{"formula": "Ca5O6V", "sg": "C2/m", "case": "uniaxially strained by +2% along [010], zero transverse strain", "xc": "HSE06", "remark": "not the ground state", "lowest optical-branch frequency at the BZ center (negative for an imaginary mode) [1/cm]": 177.2}
{"formula": "BaO6PtTe", "sg": "P312", "xc": "PBEsol", "lowest optical-branch frequency at the BZ center (negative for an imaginary mode) [1/cm]": 90.00, "relative permittivity ε_r (electronic contribution, averaged over directions)": 4.449, "directionally averaged long-wavelength refractive index": 2.109, "Δn (n_e − n_o)": -0.383}
{"formula": "SSn6Te5", "sg": "P-3m1", "case": "(10-10)-plane biaxial strain: -4.5%", "xc": "PET-OMat-S (machine-learned potential)", "lowest optical-branch frequency at the BZ center (negative for an imaginary mode) [1/cm]": -52.21}
{"formula": "Br3Zn", "sg": "C2", "case": "fixed CdBr3 cell", "xc": "r2SCAN", "remark": "doubtful: it relaxed to a cell whose proportions differ from the given one's by over 8%", "lowest optical-branch frequency at the BZ center (negative for an imaginary mode) [1/cm]": 31.49}
{"formula": "CuAu-ordered copper aluminium diselenide", "sg": "P-4m2", "xc": "rVV10", "lowest optical-branch frequency at the BZ center (negative for an imaginary mode) [1/cm]": 17.08}
{"formula": "B19 PtV", "sg": "Pmma", "xc": "PET-OMAD-S (machine-learned potential)", "lowest optical-branch frequency at the BZ center (negative for an imaginary mode) [1/cm]": 96.32}
{"formula": "HfScZr3", "sg": "Cm", "case": "+2.4% equibiaxial strain in (001), other strain components zero", "xc": "PET-OMat-S (machine-learned potential)", "lowest optical-branch frequency at the BZ center (negative for an imaginary mode) [1/cm]": 80.84}
{"formula": "Sr4ZnTl", "sg": "P4/mmm", "xc": "HSE12s", "lowest optical-branch frequency at the BZ center (negative for an imaginary mode) [1/cm]": 32.34}
{"formula": "Mo2Sn2PtS10", "sg": "P-3m1", "xc": "rVV10", "lowest optical-branch frequency at the BZ center (negative for an imaginary mode) [1/cm]": 17.52}
{"formula": "Ba2MgCaSe4", "sg": "P2/m", "xc": "r2SCAN+D3(BJ)", "lowest optical-branch frequency at the BZ center (negative for an imaginary mode) [1/cm]": 56.31, "relative permittivity ε_r (electronic contribution, averaged over directions)": 5.354, "directionally averaged long-wavelength refractive index": 2.314}
{"formula": "NiPd2Ti", "sg": "P4/mmm", "xc": "HSE06", "lowest optical-branch frequency at the BZ center (negative for an imaginary mode) [1/cm]": 124.1}
{"formula": "AsGaInN", "sg": "R3m", "case": "-3% equibiaxial strain in (0001), other strain components zero", "xc": "MACE-MPA-0 (machine-learned potential)", "lowest optical-branch frequency at the BZ center (negative for an imaginary mode) [1/cm]": 31.96}